When InLi2RbCl6(11-20) surface [R-3] (12.7 Å slab) is calculated with r²SCAN+rVV10, the E_surf is 0.30 J m⁻².
We ran HSE06 on the (11-20) surface of SrHOCl [P63mc] (6.2 Å film) and found that its E_surf is 0.44 J m⁻².
When Co6Nb6Ta(10-11) surface [R-3m] (8.4 Å slab) is calculated with r2SCAN, the E_surf is 3.00 J m⁻².
When Ni7Pd5(100) surface [C2/m] (5.8 Å slab) is calculated with MEAM (force field), the E_surf is 1.61 J m⁻².
When AgPdF4(001) surface [P2_1/c] (11.2 Å slab) is calculated with WC (remark: doubtful: it includes the strain energy of another functional's geometry), the E_surf is 0.39 J m⁻².
When Au2InSb(100) surface [Pmmn] (6.6 Å slab) is calculated with MACE-MPA-0 (machine-learned potential), the E_surf is 0.55 J m⁻².
When Al2MnGe(001) surface [Cmcm] (15.7 Å slab) is calculated with PET-OMat-S (machine-learned potential), the E_surf is 1.40 J m⁻².
When CuAuSr2(100) surface [P2_1/m] (11.5 Å slab) is calculated with r2SCAN, the E_surf is 0.57 J m⁻².
We ran r2SCAN on AgLi2AsS4(100) surface [I-42m] (5.5 Å slab) and found that its E_surf is 0.46 J m⁻².
We ran SevenNet-l3i5 (machine-learned potential) on Zn2CdS2Te(11-20) surface [P3m1] (8.1 Å slab) and found that its E_surf is 0.23 J m⁻².
We ran PBEsol on the (010) surface of LaO2 [Amm2] (3.7 Å film) and found that its E_surf is 0.78 J m⁻².
When Ni3Mn(0001) surface [P6_3/mmc] (6.1 Å slab) is calculated with PBEsol, the E_surf is 2.35 J m⁻².
We ran HSE06 on InLiK2As2(110) surface [Cmce] (4.9 Å slab) and found that its E_surf is 0.47 J m⁻².
When CrGe2(001) surface [Pnma] (4.1 Å slab) is calculated with PET-OMat-S (machine-learned potential), the E_surf is 1.48 J m⁻².
We ran HSE06 on Pd2Pt4V(001) surface [C2/m] (12.2 Å slab) (remark: doubtful: it includes the strain energy of another functional's geometry) and found that its E_surf is 2.00 J m⁻².
We ran r²SCAN+D3(BJ)-ATM+SOC on BiCa4Te2Br(100) surface [I4/mmm] (9.4 Å slab) (remark: doubtful: it includes the strain energy of another functional's geometry) and found that its E_surf is 0.47 J m⁻².
When the (10-10) surface of CoAuCu4Sn6 [P-3m1] (10.6 Å film) is calculated with HISS (remark: doubtful: it includes the strain energy of another functional's geometry), the E_surf is 0.98 J m⁻².
We ran r²SCAN+rVV10 on Heusler InAg2Y(110) surface (4.9 Å slab) and found that its E_surf is 1.24 J m⁻².
We ran PBEsol on In7Ir2Ca(100) surface [I4/mmm] (9.1 Å slab) and found that its E_surf is 0.93 J m⁻².
We ran BEEF-vdW on IrSc6As2(10-10) surface [P-62m] (12.6 Å slab) (remark: doubtful: it includes the strain energy of another functional's geometry) and found that its E_surf is 0.95 J m⁻².
When Sc6As2S(010) surface [C2/m] (7.4 Å slab) is calculated with PET-OMAD-S (machine-learned potential), the E_surf is 1.36 J m⁻².
When AlPt2Y3Mg3(10-10) surface [P-62m] (12.9 Å slab) is calculated with PET-OMAD-S (machine-learned potential), the E_surf is 1.13 J m⁻².
When AuPdLaGe2(100) surface [P4/nmm] (8.8 Å slab) is calculated with HSE12 (remark: doubtful: it includes the strain energy of another functional's geometry), the E_surf is 1.18 J m⁻².
When the (001) surface of CaIrGa4 [Pmma] (13.8 Å film) is calculated with HSE06 (remark: doubtful: it includes the strain energy of another functional's geometry), the E_surf is 1.08 J m⁻².
We ran vdW-DF-C09 on Ti3HfC2N2(110) surface [P4mm] (6.5 Å slab) (remark: doubtful: it includes the strain energy of another functional's geometry) and found that its E_surf is 1.90 J m⁻².
We ran r²SCAN+SOC on InPtRh2(100) surface [I4/mmm] (4.0 Å slab) (remark: doubtful: it includes the strain energy of another functional's geometry) and found that its E_surf is 1.73 J m⁻².
We ran HSE06 on Mn2BaPAs(100) surface [I4mm] (7.6 Å slab) (remark: doubtful: it includes the strain energy of another functional's geometry) and found that its E_surf is 0.87 J m⁻².
We ran r2SCAN on W4Nb5(110) surface [I4/mmm] (13.7 Å slab) and found that its E_surf is 2.68 J m⁻².
We ran PBEsol+D3 on ordered Mg0.2Cd0.8Te(11-20) surface [R3m] (9.2 Å slab) (remark: doubtful: it includes the strain energy of another functional's geometry) and found that its E_surf is 0.44 J m⁻².
When the (001) surface of CoAl12 [Im-3] (7.4 Å film) is calculated with optPBE-vdW (remark: doubtful: it includes the strain energy of another functional's geometry), the E_surf is 0.97 J m⁻².
When Bi2AgF8(110) surface [C2/m] (3.5 Å slab) is calculated with GAM (remark: doubtful: it includes the strain energy of another functional's geometry), the E_surf is 0.15 J m⁻².
When Sc4AsS3(100) surface [I4/mmm] (13.1 Å slab) is calculated with HSE06 (remark: doubtful: it includes the strain energy of another functional's geometry), the E_surf is 0.58 J m⁻².